AlMe2Cl/Si(111):F with one F on every top Si atom (coverage 0.87 × 10¹⁴ cm⁻², molecular state) was studied in r²SCAN+rVV10 (remark: an idealized termination; at best metastable, as a reacted form is lower in r2SCAN+rVV10; some Bader basins are ill defined), where its Q_Bader(adsorbate), net equals 0.10 e.
Antimony replacing ruthenium at the intrinsic stacking fault on the (111) plane in cubic Ru (space group Fm-3m) was studied in PBEsol on rescaled r²SCAN geometries (VASP) (remark: not checked against measurements; the reference site may not be converged), where its ΔE_seg (site adjacent to the fault plane, nearest position, negative = segregation favored) equals 0.762 eV and its segregation energy at the lowest-energy site near the fault (negative = bound) equals -0.053 eV.
Within r²SCAN-D4//ωB97X-D3(BJ), the gas-phase reaction SiCl(CH3)3 + Si(CH3)(OSiH3)3 → Si(CH3)4 + SiCl(OSiH3)3 (second reactant: a molecular model of a methyl; surface modeled: a low-k organosilicate) (remark: not checked against measurements) is found to have an enthalpy of reaction at 298 K of 21.4 kJ/mol.
Ta on Al's site in InAl7N8 (space group Cm) (an ordered alloy, on the 4b site with 4 N neighbours at a mean 1.90 Å) was studied in hybrid DFT (HSE06), where its ZPL (h⁺ capture at q = +1) equals 3.15 eV, its lattice relaxation energy for hole capture by the +1 charge state equals 0.89 eV, its avg. phonon energy (h⁺ capture at q = +1) equals 76 meV, its Huang–Rhys factor (lower bound) for hole capture in the +1 charge state equals 11.6, its classical activation barrier to radiationless hole capture at a centre of charge +1 equals 1.44 eV and its luminescence band maximum for radiative capture of a hole by the defect with charge +1 equals 2.26 eV.
the surface reaction Ta(CH3)2(NH)Cl2* → Ta(CH3)(NH)Cl2* + CH3* on the N termination of ε-phase TaN(10-11) was studied in harmonic transition-state theory on RPBE//rev-vdW-DF2 (remark: a reactant or product has no intact minimum), where its log10 of the site-normalized backward rate constant in s⁻¹ at unit coverages, 300 °C equals -7.3.
Within optB88-vdW//r²SCAN+rVV10, the reaction RuO4 → Ru* + O* + O* + O* + O* on clean (110) surface of molybdenum (1.12 nm² periodic slab model) (remark: not checked against measurements) is found to have a ΔE, separated reactants → adsorbed products, annealed surface of -12.98 eV.
A Cl atom occupying an Al lattice site in orthorhombic Ni5Al3 (space group Cmmm) (2b Wyckoff site of Al, a shorter than b) was studied in LAK + defect scattering theory (remark: not checked against measurements), where its orientationally averaged specific residual resistivity (dilute limit) equals 32.9 μΩ cm per at.%.
Within HSE06 on r²SCAN geometries, a Ga atom (bonded to 4 O; 2.77 Å from the defect) at interstitial H (charge -1; as a hydroxyl; nearest metals In at 2.5 Å, In at 2.7 Å, Ga at 2.8 Å, In at 2.8 Å and In at 2.9 Å) in a-In–Ga–Zn–O with cation ratio In:Ga:Zn = 2:2:1 (remark: such values missed their lab check; a learned potential made the glass; metals trap two of the electrons, and in HSE06 such forms are almost never as stable as charge +1) is found to have a gallium-71 quadrupolar coupling C_Q of -18.8 MHz.
atomic H adsorbed on Si0.5Ge0.5(100)-(2×1), with one Cl on each dimer atom (0.82 adsorbates per nm²) was studied in r²SCAN+rVV10 (remark: one random arrangement of the alloy; a bond of the surface opens), where its energy cost of deforming the surface to its adsorbed geometry equals 2.23 eV, its interaction energy (E_int) of the distorted fragments, adsorbate and surface equals -3.75 eV, its non-local van der Waals contribution to the adsorption energy equals -0.05 eV, its ΔZPE of adsorption equals 0.22 eV and its highest adsorbate harmonic frequency equals 2165 cm⁻¹.
the Ge–H bond-breaking reaction of Ge(OH)3-H with HF in water (microsolvated by 3 extra waters, 1 mol/L etchant, associative route) was studied in B3LYP-D4/C-PCM (remark: this method missed its lab check; ωB97M-V's barriers for Ge and SiGe are far above those from measured etch rates), where its free-energy increase ΔG at 25 °C between the two states identified by ωB97M-V as setting the barrier equals 129.4 kJ/mol.
An N atom (bonded to N and O) of intact adsorbed N2O on Ir(111)-(2×2)-O (θ = 1/4, fcc sites) (adsorbate coverage of 0.98 per nm²) was studied in RPBE ΔSCF on r²SCAN+rVV10 geometries (remark: not checked against measurements; at best metastable, as a reacted form is lower), where its core-level N 1s binding-energy shift (relative to N bonded to N and O in gaseous N2O, after adding the adsorbate-free surface's work function) equals -3.97 eV.
cubic zinc-blende GaN with 12.5% of the cations substituted by Mg and 12.5% by Hf (fully relaxed Ga36Mg6Hf6N48 supercell, one special quasi-random structure) was studied in HSE06 on r²SCAN+rVV10 geometries (remark: not checked against measurements), where its energy difference from the wurtzite phase, E − E_wurtzite equals 21.4 meV per formula unit.
Within r²SCAN+rVV10 on r²SCAN geometries, an extra Ca atom in ordinary-density amorphous SiO2 built by bond switching (defect charge +2, ensemble average over cells) (remark: not checked against measurements; the glass is a bond-switching model) is found to have an energy barrier to migrate 10 Å from the most stable site of 1.07 eV.
The reaction [C4H9O3P]H* + MoCl5 → [C4H9O3P]MoCl4* + HCl at a full inhibitor layer of butylphosphonic acid (bound by BuPO3H2 + OH* → PC4H10O3* + H2O; 5.6 per nm²), less one molecule per cell, on Cu2O(100) slab with 5.6 bridge-bonded OH per nm² (native Cu oxide model) (1.43 nm² periodic slab model) was studied in HSE06-D3(BJ)//r²SCAN+rVV10 (remark: not checked against measurements; its electronic state is in doubt; the reference layer relaxed to a lower form), where its overall energy change of reaction from isolated reactants to isolated products equals 0.99 eV.
H2O + Zr(OH)3(NHZr(OH)3) → Zr(OH)3(NH2) + Zr(OH)4 (in water) (undissociated solutes at 1 mol L⁻¹ in pure water, no explicit solvent molecules) was studied in DLPNO-CCSD(T)/CBS//B3LYP-D4 plus ωB97M-V/SMD solvation (remark: checked against only a few measurements), where its ΔG_rxn at 25 °C equals -74.9 kJ/mol.
Within HSE06 on r²SCAN geometries, an O atom (bonded to 1 In, 1 Ga and 2 Zn; to 1 Ga and 3 Zn without the defect; 3.28 Å from the defect) at an O vacancy holding one H (charge +1; as H on metal; the missing O was bonded to 1 In, 1 Ga and 2 Zn; nearest metals Zn at 1.6 Å, In at 2.0 Å, Ga at 2.5 Å, Zn at 3.1 Å and Zn at 3.3 Å) in a-In–Ga–Zn–O with cation ratio In:Ga:Zn = 1:1:2 (remark: such values missed their lab check; a learned potential made the glass; includes a lasting rearrangement of the glass) is found to have a ¹⁷O quadrupolar coupling constant C_Q of -3.00 MHz.
Within DD-RSH-CAM, B on S's site in 2H-MoS2 (space group P63/mmc) (remark: may be too deep) is found to have a transition level ε(0/−) measured from the VBM of 0.14 eV and a transition level ε(0/−) measured down from the CBM of 1.33 eV.
Within r²SCAN+rVV10, the reaction C-H* + Hf(NMe2)4 → C-Hf(NMe2)3* + HNMe2 (ligand exchange on a hydrogen-ended surface) on diamond(111), with one H on each top C atom (0.88 nm² simulation cell) (remark: not checked against measurements; crowded by its periodic images) is found to have a reactant adsorption energy (negative if bound) of -0.76 eV.
Within harmonic transition-state theory on rev-vdW-DF2, the reaction AlF2I* → AlF2* + I* on Al/Ni-terminated NiAl(110) (remark: this method missed its lab check on barriers) is found to have a log10 of the site-normalized backward rate constant in s⁻¹ at unit coverages, 300 °C of 10.3 and a common logarithm of the reaction probability per molecule striking the surface from the gas at 300 °C of 0.0.
Within ωB97M(2) with measured sublimation enthalpies and rev-vdW-DF2's formation energy of the solid, the reaction 2 RuCl4(g) + 17 SiH2Cl2(g) → Ru2Si3(s) + 14 SiHCl3(g) + 10 H2(g) (remark: the same calculation in ωB97M-V missed its lab check) is found to have a heat of reaction at 298 K (ΔH) of -15.63 eV.
Within hybrid DFT (HSE06), one H sitting in an O vacancy of amorphous In-Ga oxide having In:Ga = 1:1 (averaged over sites) (remark: a learned potential made the glass; not checked against measurements) is found to have a reaction energy per H for filling the vacancy from H2 gas (negative = favorable), charge state 0 when empty and +1 when filled, Fermi level at the CBM of -0.26 eV and a reaction energy per H for filling the vacancy from H2 gas (negative = favorable), charge state +2 when empty and +1 when filled, Fermi level at the CBM of -0.31 eV.
a 5-layer stack of WS2 in AbA BcB CaC BcB CbC stacking (sites lettered from the bottom, anions in capitals) was studied in r²SCAN+rVV10, where its lattice parameter fixed to that of the isolated monolayer equals 3.173 Å.
the dissociation of adsorbed CH3C(CH2)OH into adsorbed CH3C(CH)OH and H on Cu(111) was studied in r²SCAN+rVV10//rev-vdW-DF2 (remark: not checked against measurements), where its reaction energy at infinite separation of the adsorbed species equals 0.31 eV.
Within r²SCAN+rVV10, a Sn atom (bonded to 4 Br, and to O of the surface) of intact adsorbed SnBr4 on hydroxylated α-Al2O3(0001), with 15.3 bridging OH per nm² (coverage 0.73 per nm²) (remark: a bond of the surface opens) is found to have a Sn-Br bond length (min) of 2.55 Å, a d_max(Sn–Br) of 2.60 Å, an adsorbate–surface Sn–O bond length of 2.08 Å and a z − z(top heavy atom of the adsorbate-free surface) of 2.5 Å.
The reaction O-MoCl4* + BH3 → O-MoHCl3* + BH2Cl (ligand swap with a co-reactant; following O-H* + MoCl5 → O-MoCl4* + HCl; the grafted Mo is bonded to one O of the surface) on hydroxylated (101) surface of α-cristobalite SiO2, 4.9 OH nm⁻², all single silanols (1.63 nm² simulation cell) was studied in r²SCAN+rVV10, where its d(Mo-H) of the new bond, product equals 1.66 Å.
Within RPBE//rev-vdW-DF2, the HfH* → Hf* + H* step on the (100) surface of HfN with mixed Hf/N termination (remark: the program warned about an electronic state) is found to have an activation energy (Ea) relative to the adsorbed reactant state of 0.94 eV.
the gas-phase reaction HfCl3(OiPr) → HfCl2(OiPr) + Cl was studied in a collision-limit estimate on ωB97M(2)//PBE0-D3(BJ) (remark: not checked against measurements), where its log10 of an upper bound on the high-pressure rate constant in s⁻¹ at 200 °C equals -39.4, its log10 of an upper bound on the high-pressure rate constant in s⁻¹ at 300 °C equals -29.6 and its log10 of an upper bound on the high-pressure rate constant in s⁻¹ at 400 °C equals -22.7.
An ordered monolayer of the thiol C10H5F17S (R-SH → RS* + ½ H2, R = 1H,1H,2H,2H-perfluorodecyl) on pristine (111) facet of Ag was studied in BEEF-vdW on rev-vdW-DF2 geometries (remark: this kind of calculation missed its lab check; without the metal adatoms that real thiolates bind), where its surface coverage that minimizes the energy per molecule (out of 2.32, 2.78 and 3.47) equals 3.47 molecules/nm².
Within hybrid DFT (HSE06), a Cu interstitial in GaAs (global-minimum configuration found for each charge state) is found to have a change in defect formation energy at -1.5% volumetric strain under hydrostatic deformation, charge state +1, Fermi level at the VBM of 68 meV, a change in defect formation energy at +1.5% volumetric strain under hydrostatic deformation, charge state +1, Fermi level at the VBM of -64 meV, a change in defect formation energy at -2% biaxial strain in the (001) plane for charge state +1, with the Fermi level at the VBM of 185 meV, a change in defect formation energy at +2% biaxial strain in the (001) plane for charge state +1, with the Fermi level at the VBM of 38 meV, a formation energy change ΔE_form at the VBM for defect charge +1 (uniaxial stress ∥ [110], -1% strain) of 84 meV and a formation energy change ΔE_form at the VBM for defect charge +1 (uniaxial stress ∥ [110], +1% strain) of 9 meV.
Within RPBE, Hg at the Σ9 (221)[1-10] symmetric tilt grain boundary in fcc Al (one solute atom per 0.96 nm²) (remark: only its sign in r2SCAN was checked against measurements) is found to have a Rice-Wang change in work of separation per solute atom, solute at its most stable site on either fracture surface (negative if embrittling) of -0.74 eV.
Within RPBE-D3//r²SCAN+rVV10, PH3 on the clean wurtzite ZnO(10-10) surface (coverage 0.75 × 10¹⁴ cm⁻², molecular state) (remark: not checked against measurements) is found to have an E_slab+ads − E_slab − E_ads,free of -0.99 eV.
Within PBEsol on HSE06 geometries, the model's only Al atom bonded to six O in the amorphous Al2O3 in a stack of amorphous HfO2/amorphous Al2O3 heterostructure (remark: atoms' shifts narrowly missed their lab check; one small model of the interface; the frozen core made Al's shifts 12% off in test molecules) is found to have an Al 2p initial-state CLS with respect to the average line position in the a-Al2O3 interior of -0.14 eV.